1. RbAgAu2Se2 [C2/m]: r2SCAN+rVV10 magnetic moment 0.00 μB/atom